At the MACE-MPA-0 (machine-learned potential) level, a (010)-oriented surface of orthorhombic Y2Ni2Sn [Immm] (8.3 Å film) shows a surface energy per unit area of 1.2 J m-2.
According to TM, a (11-20)-oriented surface of rhombohedral RbNaTlBi [R3m] (7.9 Å film) (remark: doubtful: it includes the strain energy of another functional's geometry) has a surface energy per unit area of 0.3 J m-2.
At the SevenNet-0 (machine-learned potential) level, Ti2MoGa2 [P4/mbm] (remark: doubtful: the cell is unstable against strain in DFT) shows a shear modulus (VRH average) of 43.98 GPa, a VRH-averaged elastic modulus E of 120.2 GPa, an elastic constant C11 of 217.4 GPa, an elastic constant C12 of 145.2 GPa, an elastic constant C13 of 124.5 GPa and an elastic constant C33 of 161.3 GPa.
According to HSE06+D3(BJ), substitutional Cl on the O site (2-fold site) in orthorhombic ZnP2O4H4 [Pmma] (1 in 16) has a calculated width of the largest electronic gap close to EF of 2.988 eV, a calculated E_gap (HOMO-LUMO) of 1.847 eV, a total magnetic moment per cell of 1 Bohr magnetons and a largest atomic spin magnetic moment of 0.128 Bohr magnetons.
According to mBEEF, substitutional Pb on the Mg site in tetragonal MgRh2Pt [P4/mmm] (1 in 8) (remark: doubtful: it includes the strain energy of another functional's geometry) has an energy of substitution of 2.0 eV.
At the r²SCAN level, the (11-20) surface of Mg4RhPd2Au [R-3m] (6.7 Å film) (remark: doubtful) shows a density of electronic states g(E) within roughly 0.2 eV on either side of the Fermi level of 0.415 states/eV per atom.
At the MS-PBEl level, triclinic CsRb3Li4Si2O8 [P1] (remark: doubtful: it includes the strain energy of another functional's geometry) shows an E_f of -2.2 eV/atom.
According to TASK, hexagonal Be2Re [P6_3/mmc] has a density of electronic states g(E) within roughly 0.4 eV on either side of the Fermi level of 0.284 states/eV per atom.
At the PBEsol+DMFT level, the (001) surface of Ti8C2N [C2/m] (9.0 Å film) shows a maximum long-time d-shell magnetic moment in the paramagnetic phase of 0.395 Bohr magnetons, an instantaneous d-shell moment (maximum over sites) of 1.623 Bohr magnetons and a QP mass enhancement of 1.283.
According to PBEsol, a slab cut parallel to the (110) plane of nickel monoselenide (NiSe) (about 9 Å thick, with Te for the outermost Se) has a work function of 4.5 eV.
According to SevenNet-0 (machine-learned potential), orthorhombic ZrIrGe [Pnma] has an E_f of -0.9 eV/atom.
At the r²SCAN level, a neutral N-on-C antisite defect (next to 5 Hf and 1 Ta) in monoclinic Hf4TaC3N2 [Cm] (30-atom cell) shows a mean outward displacement of first-shell atoms from the defect site of 0.018 Å and a greatest distance moved by any host atom of 0.054 Å.
At the optPBE-vdW level, a free-standing 2D crystal of tetragonal Cu2MoSe4 [I-42m] (2 layers) shows an ionisation energy of 5.4 eV.
At the HISS level, substitutional Mo on the vanadium site (site 1 of 2) in rhombohedral TaNbV2O6 [R3] (1 in 8) shows a total magnetic moment per cell of 15 Bohr magnetons and a largest atomic spin magnetic moment of 2.335 Bohr magnetons.
According to EAM (force field), FePt4 [I4/m] has an average volume per atom of 14 Å³ per atom.
According to vdW-DF2, Zr8Sn2C4SbAs [Imm2] (remark: doubtful: it includes the strain energy of another functional's geometry) has a mixing enthalpy with respect to P-6m2 Zr4SnC2Sb and P-6m2 Zr4SnC2As of 15.38 meV atom⁻¹.
According to HSE06+D3(BJ), monoclinic ZrHfS3Te [Cm] has a calculated VBM–CBM gap of 0.0 eV.
At the PBEsol level, the neutral Pd self-interstitial in rhombohedral SrPdF6 [R-3] (32-atom cell) shows a total magnetic moment per cell of 0.000 Bohr magnetons and a largest atomic spin magnetic moment of 0.575 Bohr magnetons.
According to PBEsol, monoclinic pentamolybdenum trisilicide (Mo5Si3) [C2/c] has a density of electronic states g(E) within roughly 0.4 eV on either side of the Fermi level of 0.670 states/eV per atom.
According to r2SCAN-L, SrHfPd2 [P4/mmm] has a density of electronic states g(E) within roughly 0.4 eV on either side of the Fermi level of 0.593 states/eV per atom.
According to HISS, a (010)-oriented surface of monoclinic BaIn4Sb2 [C2/m] (12.7 Å film) has a work function of 3.9 eV.
According to rev-vdW-DF2, a sheet of VS2 [Cmce] (2 layers) has a calculated VBM–CBM gap of 0.0 eV.
At the MACE-MPA-0 (machine-learned potential) level, Co2CuAl3 [P4/mmm] shows an E_f of -0.5 eV/atom.
At the PBEsol level, MgAlFe2Ni4C2 [I4/mmm] shows an average volume per atom of 10 Å³ per atom.
According to r²SCAN, the (110) surface of Zr4NS [I41md] (8.4 Å film) has a mean distance to the closest neighbouring atom of 2.264 Å, a slab thickness between the outermost nuclei of 7.128 Å and a shortest interatomic distance of 2.097 Å.
According to LDA, a neutral Ga interstitial in Mg6InGa5 [C2/m] (24-atom cell) has a density of electronic states g(E) within roughly 0.4 eV on either side of the Fermi level of 0.348 states/eV per atom.
According to PBEsol+U+SOC, tetragonal NdCo2As2 [I4/mmm] has a density of electronic states g(E) within roughly 0.2 eV on either side of the Fermi level of 1.287 states/eV per atom, a largest atomic spin magnetic moment of 3.344 Bohr magnetons and a maximum absolute m_orb over all atomic sites of 1.752 Bohr magnetons.
At the r²SCAN level, Ag substituting for Pt in Nb2Mn3Pt [R-3m] (1 in 4) shows a density of electronic states g(E) within roughly 0.4 eV on either side of the Fermi level of 0.962 states/eV per atom.
According to v2-sregTM, a (110)-oriented surface of cubic YScIrNi [F-43m] (9.2 Å film) has a density of electronic states g(E) within roughly 0.2 eV on either side of the Fermi level of 0.608 states/eV per atom.
According to PBEsol, substitutional Hf on the Nb site in trigonal niobium(II) sulfide (NbS) [P-3m1] (1 in 18) has a density of electronic states g(E) within roughly 0.4 eV on either side of the Fermi level of 0.597 states/eV per atom.
At the PBEsol+SOC level, monoclinic magnesium metavanadate (MgV2O6) [C2/m] (remark: doubtful: this method may have relaxed the cell to another structure than the given one) shows a calculated width of the largest electronic gap close to EF of 2.512 eV and a calculated E_gap (HOMO-LUMO) of 2.512 eV.
At the GW (G0W0 from r2SCAN) level, cubic Ca6HfSe2S6 [Fm-3m] shows a calculated VBM–CBM gap of 4.1 eV.